PtRu (#12) was studied in PBEsol (remark: doubtful), where its ΔH_mix from the P63/mmc end members Ru and Pt equals 55.90 meV/atom.